Simulation summary

1. barium calcium lead oxide (BaCa2PbO) (P4/mmm): DFT-PBE (remark: doubtful: the cell and its end members may not have kept one structure) Ba3PbO–Ca3PbO mixing energy (Pm-3m endmembers as reference) 93.28 meV per atom